Calculated properties

r2SCAN+rVV10 gives Fd-3m MgSc2S4(100) on I-4 Cu2ZnSnS4(001) a work of separation of 0.808 J/m², a shortest distance across of 2.22 Å and an interface dipole of 0.995 eV. r2SCAN+rVV10 gives Fm-3m Ag(111) on Fm-3m Co2FeAl(111), fit 4 a work of separation of 2.81 J/m², a shortest distance across of 2.56 Å and a contact potential of 0.301 eV. r2SCAN+rVV10 gives TiO2 (100) [P42/mnm] on a MgTa2O6 (100) [P42/mnm] substrate a work of separation of 2.66 J/m², a shortest distance across of 1.90 Å and an interface dipole of -0.416 eV. r2SCAN+rVV10 gives MoO2 (100) [P42/mnm] on a ScTaO4 (11-1) [P2/c] substrate, lattice match 2 (remark: this method failed a lab check: work of separation) a work of separation of 0.972 J/m². r2SCAN+rVV10 gives La2SiO5 (010) [P21/c] on a BAsO4 (100) [I-4] substrate a work of separation of 0.711 J/m², a shortest distance across of 1.42 Å and an interface dipole of -1.15 eV. r2SCAN+rVV10 gives CaF2 (110) [Fm-3m] on a ZnTe (110) [F-43m] substrate a work of separation of 0.284 J/m², a shortest distance across of 1.98 Å and an interface dipole of -1.01 eV. r2SCAN+rVV10 predicts that I41/amd Sn(100) on Cmcm Hf3AlN(001), fit 3 has a work of separation of 2.33 J/m², a shortest distance across of 2.92 Å and a contact potential of 0.495 eV. r2SCAN+rVV10 predicts that AgBr (111) [Fm-3m] on a CdS (10-10) [P63mc] substrate has a work of separation of 0.763 J/m², a shortest distance across of 2.42 Å and an interface dipole of 0.0198 eV. r2SCAN+rVV10 gives SiB3 (010) [Imma] on a GeO2 (110) [P42/mnm] substrate a work of separation of 1.83 J/m², a shortest distance across of 1.67 Å and an interface dipole of -0.802 eV. r2SCAN+rVV10 predicts that XeF4 (10-2) [P21/c] on a LaScO3 (100) [Pnma] substrate has a work of separation of 1.77 J/m², a shortest distance across of 1.97 Å and an interface dipole of 1.76 eV. r2SCAN+rVV10 predicts that GaAs (110) [F-43m] on a SrTiO3 (110) [Pm-3m] substrate has a work of separation of 1.17 J/m², a shortest distance across of 1.96 Å and an interface dipole of 1.12 eV. r2SCAN+rVV10 predicts that Re (0001) [P63/mmc] on a Si2N2O (010) [Cmc21] substrate, lattice match 3 (remark: this method failed a lab check: work of separation) has a work of separation of 2.51 J/m². r2SCAN+rVV10 gives KCl (100) [Fm-3m] on a WSe2 (0001) [P63/mmc] substrate a work of separation of 0.227 J/m², a shortest distance across of 3.53 Å and an interface dipole of -0.209 eV. r2SCAN+rVV10 gives PrMg (100) [Pm-3m] on a BeSe (110) [F-43m] substrate (remark: this method failed a lab check: work of separation) a work of separation of 0.978 J/m². r2SCAN+rVV10 gives Ti3SiC2 (0001) [P63/mmc] on an InP (111)B [F-43m] substrate (remark: this method failed a lab check: work of separation) a work of separation of 3.78 J/m². r2SCAN+rVV10 gives SrS (100) [Fm-3m] on a GeO2 (100) [P42/mnm] substrate, lattice match 3 a work of separation of 0.357 J/m², a shortest distance across of 3.03 Å and an interface dipole of -0.877 eV. r2SCAN+rVV10 predicts that Nb6C5 (021) [C2/m] on a ZnSe (110) [F-43m] substrate (remark: this method failed a lab check: work of separation) has a work of separation of 1.30 J/m². r2SCAN+rVV10 gives YPO4 (100) with a Cr (110) overlayer (remark: this method failed a lab check: a work of adhesion's change between two substrates) a work of separation of 1.16 J/m², a work of adhesion (at most twice the metal's surface energy) of 1.16 J/m² and a contact angle of 129 degrees. r2SCAN+rVV10 predicts that CsF (110) [Fm-3m] on a Ba2ZnSb2 (010) [Ibam] substrate has a work of separation of 0.520 J/m², a shortest distance across of 2.52 Å and an interface dipole of -2.36 eV. r2SCAN+rVV10 gives MoSe2 (0001) [P63/mmc] on a PbTiO3 (100) [P4mm] substrate a work of separation of 0.498 J/m², a shortest distance across of 2.96 Å and an interface dipole of -0.155 eV. r2SCAN+rVV10 predicts that InS (100) [Pnnm] on an In6S7 (101) [P21/m] substrate, lattice match 2 has a work of separation of 0.551 J/m², a shortest distance across of 2.48 Å and an interface dipole of 0.625 eV. r2SCAN+rVV10 gives PrOBr (001) [P4/nmm] on a WSe2 (0001) [P63/mmc] substrate a work of separation of 0.245 J/m², a shortest distance across of 3.72 Å and an interface dipole of -0.0790 eV. r2SCAN+rVV10 predicts that PrScO3 (100) [Pnma] on a Ge (110) [Fd-3m] substrate has a work of separation of 1.44 J/m², a shortest distance across of 1.92 Å and an interface dipole of -1.51 eV. r2SCAN+rVV10 gives HgIn (01-12) [R-3m] on an Ir3Ge7 (110) [Im-3m] substrate a work of separation of 1.68 J/m², a shortest distance across of 2.76 Å and a contact potential of -0.735 eV.